DFT results

Crystal  Case  Method  Remark  O 1s XPS binding energy shift vs. the mean over O atoms in the defect-free film [eV]
amorphous 1:3:2 indium-gallium-zinc oxide  O atom (neighbours Ga at 1.84 Å (which has 4 O), Zn at 1.98 Å (4 O), Ga at 2.01 Å (5 O), Zn at 2.16 Å (5 O)), quenched sample no. 6, free of defects  HSE06 ΔSCF on r²SCAN geometries  not checked against measurements; a learned potential made the glass  0.42